Crystal  Space group  Functional  Result
K3NiPd2O6  C2/m, monoclinic  r2SCAN+U  first-neighbor distance r(Pd–O) 2.04 angstrom; first-neighbor distance r(Ni–O) 2.09 angstrom; first-neighbor distance r(K–O) 2.61 angstrom
Ba2Sc2Sn2O  I4/mmm  r²SCAN  first-neighbor distance r(Sc–O) 2.31 angstrom; first-neighbor distance r(Ba–O) 3.05 angstrom; first-neighbor distance r(Sc–Sn) 3.08 angstrom
Li2MnP4O12  Pnma, orthorhombic  r2SCAN+U  first-neighbor distance r(P–O) 1.47 angstrom; first-neighbor distance r(Li–O) 1.99 angstrom; first-neighbor distance r(Mn–O) 2.08 angstrom
RhIrPt2  P4/nmm, tetragonal  r²SCAN  first-neighbor distance r(Rh–Ir) 2.69 angstrom; first-neighbor distance r(Ir–Pt) 2.71 angstrom; Pt–Pt nearest-neighbor distance 2.74 angstrom